DFT results

Zn3Al2Te6 in R3, no. 146 by r²SCAN+D4 -> hole effective mass (harmonic mean over directions) 0.627 m_0
In3GaP3Sb in Cm, no. 8 by MVS -> hole effective mass (harmonic mean over directions) 0.235 m_0
K2PtS2 in Cmc21, no. 36 by PBEsol (remark: doubtful) -> hole effective mass (harmonic mean over directions) 1.839 m_0
KAgAl2S4 in I-42m, no. 121 by HSE06 (remark: doubtful) -> hole effective mass (harmonic mean over directions) 2.076 m_0
LiBiTi2O6 in P4mm, no. 99 by PBEsol -> hole effective mass (harmonic mean over directions) 0.531 m_0
LiNiBr4 in I-4, no. 82 by r2SCAN (remark: not the ground state) -> hole effective mass (harmonic mean over directions) 1.207 m_0, maximum site-projected spin moment 1.712 μB
In2Al2Te3S3 in Cm, no. 8 by r²SCAN+rVV10 -> hole effective mass (harmonic mean over directions) 0.469 m_0
Sb2Se2BrCl in Cm, no. 8 by PBEsol+D3(BJ) -> hole effective mass (harmonic mean over directions) 0.718 m_0